Be1 Cl3 Tl1 [No. 12] / r²SCAN+rVV10 / formation energy -1.55 eV per atom
Bi1 La2 O2 [No. 139], silver at the bismuth position (AgBi), 1 out of 5 / HSE12s / density of states within about 0.4 eV of the Fermi level 0.179 states/eV per atom
Al1 Ir2 W1 (110) surface [No. 123], 4.0 Å thick layer / PBEsol / work function 4.92 eV
Au1 Ca2 Cu1 P2 [No. 187], mercury at the gold position (HgAu), 1 out of 4 / SCAN+rVV10 / density of states within about 0.4 eV of the Fermi level 0.278 states/eV per atom
Cl4 K1 Tl1 (001) surface [No. 88], 11.3 Å thick layer / HSE06 / ionization energy 8.67 eV
Ru3 V1 (10-10) surface [No. 194], 14.0 Å thick layer / HISS / calculated band gap 0.00 eV
ordered Sc0.5In0.5N [No. 115], neutral scandium monovacancy (VSc), supercell of 32 atoms / r2SCAN / mean outward shift of the defect site's first shell of neighbours 0.273 Å / largest shift of a host atom 0.277 Å
Mg1 Sr1 Zn1 (101) surface [No. 129], 7.9 Å thick layer / HSE03 / work function 3.33 eV
Mo2 Ti2 V1 [No. 166] / PBEsol / volume 15.0 Å³ per atom
Al3 Co1 Cu1 Hf3 Rh1 [No. 174] / MS-PBEl / density of states within about 0.4 eV of the Fermi level 0.412 states/eV per atom
Ag2GeS2Te [Imm2], (100) surface, 6.2 Å film / SG4 / electron affinity 4.26 eV
ordered Hg0.2Zn0.8Se0.4Te0.6 [No. 8] / r2SCAN / lattice constant a 7.373 Å / lattice constant b 4.257 Å / lattice constant c 17.68 Å
Al5 Ru6 Ta1 [No. 12], gold at the ruthenium position (AuRu) (next to 7 Al, 6 Ru and 1 Ta), 1 out of 18 / r²SCAN+rVV10 (remark: doubtful: it includes the strain energy of another functional's geometry) / substitution energy -0.04 eV
AgInSe2 [R-3m], Ni substituting for Ag, 1 in 7 / r2SCAN / lattice constant a 3.967 Å / lattice constant c 19.55 Å / mean distance from the doped site to its 6 nearest neighbours 2.675 Å / change in volume per atom -1.574 %
SrRhZn [P4/nmm], (100) surface, 4.5 Å film / PBEsol (remark: doubtful) / density of states within about 0.2 eV of the Fermi level 0.628 states/eV per atom
Al3 Ce1 Ni1 Si1 [No. 8] / PET-OMat-S (machine-learned potential) / formation energy -0.55 eV per atom
MgLaCd [Cmcm] / SCAN / density of states within about 0.4 eV of the Fermi level 0.650 states/eV per atom
Pt6Ni5Zn [Immm], (001) surface, 11.4 Å film / PBEsol / mean distance to the nearest neighbour 2.574 Å / distance between the film's outermost nuclei 9.487 Å / shortest distance between two atoms 2.528 Å
Ag5 Ba6 Ga1 [No. 12] / r²SCAN+SOC / density of states within about 0.4 eV of the Fermi level 0.760 states/eV per atom
As1 Pd1 Zr1 [No. 194], hafnium at the zirconium position (HfZr) (site 1 of 2), 1 out of 16 / HISS / calculated gap between filled and empty levels 0.047 eV
Sr2SbAsO6 [C2/m] / PBEsol (remark: doubtful: the cell and its end members may not have kept one structure) / energy of mixing from SrSbO3 and SrAsO3 in the C2/m structure -9.853 meV/atom
Ti2PBi [P63/mmc], C substituting for P, 1 in 8 / PBEsol / density of states within about 0.4 eV of the Fermi level 0.596 states/eV per atom
As1 S1 Th1 [No. 129], neutral arsenic monovacancy (VAs), supercell size: 24 atoms, reference: pure elements / LDA (remark: doubtful: it includes the strain energy of another functional's geometry) / formation energy 1.83 eV
K1 O3 Ru1 (10-11) surface [No. 166], 4.5 Å thick layer / r2SCAN / density of states within about 0.2 eV of the Fermi level 0.769 states/eV per atom